Calculated properties

formula; space group; system; theory; result
PtPdSi2; Pmn21, no. 31; +3.38% shear strain between [001] and [100]; DFT-PBEsol; "mean nearest-neighbour (NN) spacing 2.419 Å; shortest Pt–neighbor distance in the first coordination shell 2.424 Å; longest center-to-vertex distance in the Pt coordination polyhedron 2.920 Å"
Pd2Au7Sn3; P3m1; on the lattice of Pd2Co7Sn3; DFT-PBEsol; "mean nearest-neighbour (NN) spacing 2.553 Å; Au-site bond distance averaged over the first neighbor shell 2.691 Å"
VPtTe4; P2/m, no. 10; +3% biaxial strain in the (100) plane, other dimensions held; PBE+D3(BJ); "mean nearest-neighbour (NN) spacing 2.722 Å; shortest Te–neighbor distance in the first coordination shell 2.699 Å; longest center-to-vertex distance in the Te coordination polyhedron 2.756 Å"
Bi3SbS6; -; atomically thin sheet; DFT-PBEsol; "mean nearest-neighbour (NN) spacing 2.710 Å; separation of the outermost nuclei along the surface normal 6.575 Å; cell length a 3.954 Å; b lattice parameter 6.872 Å; S-site bond distance averaged over the first neighbor shell 2.819 Å"
LiScF4; R-3m; +1.5% shear strain between [0001] and [1-100]; DFT-PBE; "mean nearest-neighbour (NN) spacing 2.115 Å; shortest F–neighbor distance in the first coordination shell 1.992 Å; longest center-to-vertex distance in the F coordination polyhedron 2.608 Å"
ordered CdSe0.5S0.5; -; atomically thin sheet; DFT (LDA); "mean nearest-neighbour (NN) spacing 2.634 Å; separation of the outermost nuclei along the surface normal 3.452 Å; cell length a 5.259 Å; b lattice parameter 5.301 Å; average of the 5 shortest interatomic distances from the Cd site 2.680 Å"
ordered AlP0.6Sb0.4; R3m, no. 160; on the lattice of Al5P3As2; DFT-PBE; "mean nearest-neighbour (NN) spacing 2.366 Å; average of the 4 shortest interatomic distances from the Sb site 2.536 Å"
indium arsenide; P4/mmm, no. 123; on the lattice of InSb; DFT-r2SCAN; "mean nearest-neighbour (NN) spacing 3.048 Å; average of the 6 shortest interatomic distances from the As site 3.066 Å"
NaGaSSe; -; atomically thin sheet; DFT-PBE; "mean nearest-neighbour (NN) spacing 2.633 Å; separation of the outermost nuclei along the surface normal 6.364 Å; cell length a 3.527 Å; average of the 4 shortest interatomic distances from the Na site 2.954 Å"
antimony selenide; Pnma, no. 62; +3% uniaxial strain along [010], other dimensions held; PBE+D3(BJ); "mean nearest-neighbour (NN) spacing 2.692 Å; shortest Se–neighbor distance in the first coordination shell 2.634 Å; longest center-to-vertex distance in the Se coordination polyhedron 2.815 Å"
TiSnS2Se2; -; atomically thin sheet; DFT-r2SCAN; "mean nearest-neighbour (NN) spacing 2.517 Å; separation of the outermost nuclei along the surface normal 3.109 Å; cell length a 3.617 Å; b lattice parameter 6.407 Å; average of the 6 shortest interatomic distances from the Ti site 2.528 Å"
calcite-type GaBO3; R-3c; +3% biaxial strain in the (0001) plane, other dimensions held; DFT-PBEsol; "mean nearest-neighbour (NN) spacing 1.528 Å; shortest O–neighbor distance in the first coordination shell 1.398 Å; longest center-to-vertex distance in the O coordination polyhedron 1.398 Å"